First-principles data

B2GP-PLYP-D3(BJ)//ωB97X-D3(BJ) predicts that the gas-phase dissociation SnH3(OiPr) → SnH3 + OiPr (remark: not checked against measurements) has a bond dissociation energy at 0 K of 3.40 eV.
optB88-vdW//rev-vdW-DF2 gives the reaction BH* → B* + H* on Rh(111) (remark: the same calculation in rev-vdW-DF2 missed its lab check) an activation barrier relative to the adsorbed reactant of 0.57 eV.
HSE06 on r2SCAN+rVV10 geometries predicts that Hf0.5Zr0.5O2:La (6.25 cat%) in the monoclinic P21/c phase with compensating V_O on 1.56% of sites (Hf15Zr15La2O63 SQS supercell, one configuration, matched to the polar phase's (111) plane at +2% biaxial strain, own lowest-energy orientation) (remark: not checked against measurements) has a total energy difference with respect to the Pca2_1 ferroelectric film of 1.4 meV per formula unit.
HSE06 ΔSCF on r2SCAN+rVV10 geometries gives a surface Zn atom (bonded to 3 O, and to F of the adsorbate; 1.5 Å below the adsorbate-free surface's top heavy atom) beside reacted HF (split into F (on In and Zn) and H (on O)) on bare a-InGaZnO4 surface (at a coverage of 0.86/nm²) (remark: its lab check passed, but had no case like this; one small patch, and a learned potential made the glass; other products may be lower) a Zn 2p3/2 binding energy shift relative to the substrate peak of 0.81 eV.
ωB97M-V/SMD//B3LYP-D4 predicts that the second transition state in the aqueous cleavage of the Sn-O bond of Sn(OH)3-OIn(OH)2(H2O) (a cluster model of an oxide of In, Ga, Zn or Sn, such as IGZO or ITO) by HF (3 further explicit waters, etchant at 1 mol/L, a path on which the metal first binds the new group; at this point: Sn-O breaks) has a WBI of the Sn–O bond to the leaving group of 0.06, a q_IAO(central Sn) of 2.00 e and an IAO atomic charge on the departing O atom of -0.94 e.
r²SCAN gives an O atom (bonded to 3 In; 3.46 Å from the defect) at interstitial H (charge +1; as a hydroxyl; nearest metals In at 2.5 Å, In at 2.6 Å, In at 2.7 Å, In at 2.9 Å and In at 3.0 Å) in amorphous ternary oxide containing indium and zinc in a mole ratio of 5 to 1 (remark: not checked against measurements; a learned potential made the glass; without the cell's charged background, about 0.2 eV higher per unit of positive charge; with the core hole its sign may differ) an initial-state O 1s core-level shift (CLS) from the mean O binding energy in the defect-free film of -0.06 eV and an O 1s BE shift (initial state only, same atom, defective minus pristine) of 0.02 eV.
r2SCAN+rVV10 predicts that an O atom (in OH; bonded to H, and to Si of the surface; donating an H bond to O) of reacted H2O2 (split into OH (with H from the slab, on Si) and H2O (with no bond to the surface)) on H-terminated 4H-SiC(0001) (one H per surface Si) (at a coverage of 1.02/nm²) (remark: other products may be lower) has a bond distance R(O–H) of 0.98 Å, an O(adsorbate)-Si(surface) bond distance of 1.62 Å, a length of the hydrogen bond donated to oxygen, measured between H and the acceptor of 1.75 Å and a perpendicular height above the outermost heavy atom of the adsorbate-free substrate of 1.7 Å.
r²SCAN gives cubic Y6Pt13Al4 (Im-3m, #229) (r2SCAN-optimized geometry) a Sharvin conductance per unit area through the (001) plane of 0.257 ×10¹⁵ S/m², a Sharvin conductance per unit area through the (110) plane of 0.255 ×10¹⁵ S/m² and a Sharvin conductance per unit area through the (111) plane of 0.257 ×10¹⁵ S/m².